Computed values

C4MoSiV2 (P3m1, trigonal), -1.5% biaxial strain in the (0001) plane by r²SCAN => lattice parameter a 3.098 angstrom, c-axis lattice parameter 10.86 angstrom, mass density 5.042 g/cm^3, average nearest-neighbor distance 1.908 angstrom, minimum first-shell coordination distance d_min of V 1.886 angstrom, longest V–X distance (X = first-shell neighbor) 2.030 angstrom
S2Se4SiSn2 (P3m1, trigonal), at 3 GPa by rVV10 (remark: without LO-TO splitting) => top zone-centre optical mode 423 cm^-1
AlAuRh2 (P4/mmm, tetragonal) by PBEsol => V/N 14.4 Å^3/atom
GeO8Zr3 (Pmmm, orthorhombic) by PBEsol => average electron effective mass 0.36 m₀
Cs2F6InLi (P-3m1, trigonal) by HSE06 => calculated bandgap 7.81 eV
GaIn2Zr3 (P4/mmm, tetragonal) by PET-OMat-S (machine-learned potential) => V/N 21.1 Å^3/atom
LaPtNAs (P4/nmm) by r²SCAN => V/N 18.1 Å^3/atom
Al3Ga2Sb5 (Imm2, orthorhombic) by PBEsol => Voigt–Reuss–Hill shear modulus 29.72 GPa, isotropic Young's modulus in the Voigt–Reuss–Hill (VRH) scheme 75.13 GPa, Poisson's ratio (Hill) 0.264, theoretical Vickers hardness (Hv, empirical model) 4.488 GPa, longitudinal wave velocity of the polycrystalline aggregate 4.421 km s⁻¹
Au5ZnAl2 (Cmmm) by SevenNet-l3i5 (machine-learned potential) (remark: doubtful: it relaxed to a cell whose proportions differ from the given one's by over 8%) => V/N 16.9 Å^3/atom
Cs3K2AuSb2 (R-3m), +2.4% biaxial strain in the (0001) plane, other dimensions held by PBEsol => static dielectric constant ε0 15.3
K5NCl2 (R-3m) by rVV10 (remark: doubtful: it includes the strain energy of another functional's geometry) => formation energy -0.90 eV/atom
Pb2S2SeZn (C2/c, monoclinic) by PBEsol => mass density 7.362 g/cm^3, average nearest-neighbor distance 2.589 angstrom, lattice parameter a 6.871 angstrom, unit-cell parameter b 12.82 angstrom, c-axis lattice parameter 7.027 angstrom, lattice angle β of the conventional cell 114.8 °
As5BGa4 (R3m, rhombohedral) by HSE06 => calculated bandgap 0.64 eV
Pb2SSe2Sn (P-3m1, trigonal) by r²SCAN => mass density 7.196 g/cm^3, average nearest-neighbor distance 3.005 angstrom, lattice parameter a 4.284 angstrom, c-axis lattice parameter 10.50 angstrom, mean distance between the tin site and the 6 closest atoms 3.013 angstrom
CaSbZr (P4/nmm, tetragonal) by HSE06 => calculated bandgap 0.00 eV
HfMnPtRh (F-43m, cubic) by r²SCAN => calculated bandgap 0.00 eV